elementary step NH3* + I* → NH2* + HI* on Ru(0001) by harmonic transition-state theory on RPBE//rev-vdW-DF2 (remark: only an estimate, as no saddle converged) => log10 of the forward rate constant in s⁻¹ at 200 °C, per site at unit coverages -10.8, log10 of the forward rate constant in s⁻¹ at 300 °C, per site at unit coverages -6.9, log10 of the forward rate constant in s⁻¹ at 400 °C, per site at unit coverages -4.1, log10 k_b (s⁻¹ per site, unit coverages) at 300 °C 11.3